First-principles data

ωB97M-V/SMD//B3LYP-D4 with no outer waters predicts that aqueous [Zr(C2H2O3)(OH)2(H2O)3] (distorted pentagonal bipyramidal, singlet, ligand bound by 1 alcohol O and 1 carboxyl O; ligand, in any protonation state: glycolate) has a Wiberg bond order from Zr to the ligand's alcohol O of 0.77, a Zr-O(carboxyl) bond order (Wiberg) of 0.44, a lowest Zr–OH Wiberg bond index of 0.75, a Zr–OH Wiberg bond order (highest value) of 0.84, a minimum zirconium–water Wiberg bond index of 0.26 and a highest Wiberg bond index (WBI) between Zr and a coordinated water molecule of 0.30. ωB97M-V/SMD//B3LYP-D4 with no outer waters predicts that the water-solvated [Zr(C$_{4}$H$_{3}$O$_{6}$)(OH)(H$_{2}$O)$_{3}$] complex (pentagonal bipyramidal, singlet, ligand bound by 1 alcohol O and 2 carboxyl O, protonated at alcohol O; ligand, in any protonation state: L-tartrate) has a Wiberg bond order from Zr to the ligand's alcohol O of 0.73, a smallest Zr–O_carboxyl WBI of 0.42, a highest Zr–O(carboxyl) Wiberg bond order of 0.49, a WBI of the Zr–O(hydroxide) bond of 1.01, a minimum zirconium–water Wiberg bond index of 0.30 and a highest Wiberg bond index (WBI) between Zr and a coordinated water molecule of 0.33.